| crystal | symmetry | case | functional | remark | result |
|---|---|---|---|---|---|
| MgAlPO5 | P21/c | +2.25% shear strain between [010] and [001] | DFT (PBEsol) | - | mean nearest-neighbour distance 1.651 Å; distance from phosphorus to the closest atom in its first coordination shell 1.538 Å; longest P bond length in the first coordination shell 1.548 Å |
| rhombohedral STO | R3m, no. 160 | +2.25% biaxial strain in the (11-20) plane | DFT (PBE) | doubtful: the cells may differ in a second way, such as a distortion that only some of them made, so their differences needn't come from the stated change | mean nearest-neighbour distance 2.036 Å; distance from oxygen to the closest atom in its first coordination shell 1.868 Å; longest O bond length in the first coordination shell 2.181 Å; out-of-plane strain ε⊥ for the (112̄0) orientation -1.072 % |
| orthorhombic ordered GaP₀.₅As₀.₅ | Cmm2, no. 35 | -3% uniaxial strain along [100], other dimensions held | DFT (PBEsol) | - | mean nearest-neighbour distance 2.356 Å; distance from arsenic to the closest atom in its first coordination shell 2.394 Å; longest As bond length in the first coordination shell 2.431 Å |
| TaRuIrCo | Pmmm | +3.6% uniaxial strain along [010], other dimensions held | DFT (PBE) | - | mean nearest-neighbour distance 2.712 Å; distance from cobalt to the closest atom in its first coordination shell 2.712 Å; longest Co bond length in the first coordination shell 2.768 Å |